First-principles data

(110)-oriented Sn$_{5}$S$_{6}$ surface [C2/m], film 11.8 angstroms in thickness | HISS (remark: doubtful: the cells may differ in a second way, such as a distortion that only some of them made, so their differences needn't come from the stated change) | EA 4.09 eV
ScGeBiTe$_{4}$ [R3m], two-dimensional crystal, 1 monolayer | HSE03 (remark: doubtful) | EA 4.90 eV
Sn$_{4}$GeSe$_{10}$ [C2/m], two-dimensional crystal, 1 monolayer | HSE06+D3 | EA 5.20 eV
ferrous pseudobrookite (FeTi$_{2}$O$_{5}$), (001) slab, film 10.0 angstroms in thickness | HISS | EA 2.84 eV
corundum-type In2O3 [R-3c], (0001) surface, 7.3 Å film | r²SCAN | EA 4.64 eV [expt.: In2O3 (Ia-3): electron affinity = 4.5 eV]
(11$\bar{2}$0)-oriented MgCu$_{2}$Se$_{2}$ surface [R$\bar{3}$m], film 7.8 angstroms in thickness | HSEsol | EA 3.85 eV
(100)-oriented FrCdP surface [P4/nmm], film 20.2 angstroms in thickness | r²SCAN | EA 2.34 eV
(100)-oriented Ga$_{2}$Al$_{5}$N$_{7}$ surface [C2/m], film 9.1 angstroms in thickness | HSE06 (remark: doubtful: the cells may differ in a second way, such as a distortion that only some of them made, so their differences needn't come from the stated change) | EA 2.39 eV
Sb$_{2}$S$_{3}$ [P2$_{1}$/c], two-dimensional crystal, 1 monolayer | rVV10 (remark: doubtful: it relaxed to a cell whose proportions differ from the given one's by over 8%) | EA 3.86 eV
VMoNbS6, neutral S vacancy (next to 1 Nb and 2 V) in a sheet, 27-atom cell | HISS (remark: doubtful: the k-points may have missed a band edge, or a crossing of bands) | EA 5.77 eV
(111)-oriented Cs$_{2}$PoI$_{6}$ surface [Fm$\bar{3}$m], film 6.8 angstroms in thickness | HSEsol | EA 3.79 eV
AsSeCl [P3m1], two-dimensional crystal, 1 monolayer | HSE06+D3(BJ) (remark: doubtful) | EA 3.90 eV
(11$\bar{2}$0)-oriented Li$_{4}$BaBi$_{2}$ surface [R$\bar{3}$m], film 12.1 angstroms in thickness | LDA | EA 3.01 eV
(11$\bar{2}$0)-oriented Cd$_{4}$ZnSSe$_{4}$ surface [R3m], film 8.4 angstroms in thickness | LDA | EA 4.47 eV
(110)-oriented BC8 Si surface, 9.3-Å-thick slab passivated with hydrogen | PBEsol | EA 4.08 eV
Rb2MgCl2Br2 [I4/mmm], (100) surface, 5.0 Å film | HSEsol | EA 1.59 eV
(10$\bar{1}$0)-oriented MgPb$_{2}$Se$_{3}$ surface [P$\bar{3}$m1], film 10.8 angstroms in thickness | r²SCAN | EA 3.68 eV
o-SiP$_{2}$ [Pnma], two-dimensional crystal, number of layers: 2 | LDA | EA 4.60 eV
(010)-oriented ScInAl$_{2}$N$_{4}$ surface [C2/m], film 6.1 angstroms in thickness | HISS | EA 3.04 eV
HfSn2S2Se4, neutral Se vacancy (next to 2 Hf and 1 Sn) in a sheet, 27-atom cell | HSE06 (remark: doubtful) | EA 5.15 eV
CsLiCu2Br4 [I222], (010) surface, 12.5 Å film | PBEsol | EA 2.86 eV
(100)-oriented AcZn$_{2}$VN$_{4}$ surface [I$\bar{4}$2m], film 10.7 angstroms in thickness | HSE06 | EA 3.88 eV
Rb2AgVSe4 [Fddd], (100) surface, 4.4 Å film | r²SCAN | EA 3.90 eV
(11$\bar{2}$0)-oriented CsScMnBr$_{6}$ surface [P312], film 6.8 angstroms in thickness | HSE06 | EA 3.17 eV
Rb2PdI6 [Fm-3m], (111) surface, 12.8 Å film | BLYP | EA 5.12 eV
(311)-oriented β-Mg$_{2}$Si surface, film 17.2 angstroms in thickness | HSE06 | EA 3.59 eV
(100)-oriented CuHg$_{2}$BS$_{4}$ surface [I$\bar{4}$], film 13.6 angstroms in thickness | HSE12+SOC | EA 4.96 eV
(10$\bar{1}$0)-oriented Cs$_{2}$Sb$_{2}$Al$_{2}$O$_{7}$ surface [P$\bar{3}$m1], film 9.9 angstroms in thickness | HSE06 | EA 2.29 eV
(110)-oriented Sr$_{3}$BeN$_{2}$O surface [P4/mmm], film 13.2 angstroms in thickness | PBEsol | EA 1.93 eV
(010)-oriented Hg$_{2}$Zn$_{3}$S$_{2}$Te$_{3}$ surface [Imm2], film 4.2 angstroms in thickness | r²SCAN | EA 3.54 eV
(010)-oriented Ga$_{2}$AlB$_{2}$As$_{5}$ surface [Cm], film 7.4 angstroms in thickness | r²SCAN | EA 4.22 eV
BiSb2GaSe6, neutral Sb vacancy (5-fold site) in a sheet, 20-atom cell | PBEsol (remark: doubtful) | EA 5.27 eV